DFT results

HfZrVRe3 (P63mc, hexagonal), +3% biaxial strain in (0001), no Poisson relaxation by GGA-PBE → mean distance to the closest neighbouring atom 2.789 Å, shortest bond length from Zr to its first coordination sphere 3.063 Å, longest center-to-vertex distance in the Zr coordination polyhedron 3.317 Å